First-principles data

## monoclinic HfO2 [P21/c], La on Hf's site next to interstitial Cu, charge -1, spin 1/2, about C1 symmetry, nucleus: Hf with 7 O at 2.03 to 2.29 Å, 4.31 Å from the atom with the most spin
DD-PBE0 on HSE06 geometries results
remark: hardly checked against measurements for such a metal; this charge is never the stable one; the orbital term is left out, and may be large; the isotropic part lacks core polarization
¹⁷⁷Hf isotropic hyperfine parameter a_iso: 47.7 MHz
¹⁷⁷Hf dipolar HFC A_dip (A∥ = A_iso + 2A_dip): 1.48 MHz

## ordered Hf₀.₅Zr₀.₅O₂ [Pc], Y(Hf)-Y(Zr), polar orthorhombic phase, Hf and Zr in alternate (001) planes, charge -1, spin 1/2, about C1 symmetry, nucleus: Hf with 7 O at 2.05 to 2.21 Å, 2.16 Å from the atom with the most spin
hybrid DFT (HSE06) results
remark: this charge is never the stable one; the isotropic part lacks core polarization
¹⁷⁷Hf isotropic hyperfine parameter a_iso: -20.8 MHz
¹⁷⁷Hf dipolar HFC A_dip (A∥ = A_iso + 2A_dip): 0.67 MHz